| compound | symmetry | case | theory | result |
|---|---|---|---|---|
| Cu1 Sr2 Zn1 | R3m | uniaxially strained by +3.6% along [11-20] | HSE | volume 34.3 Å³ per atom |
| Ir1 Pt1 W2 | Pmmm | - | LDA | energy of formation -0.28 eV per atom |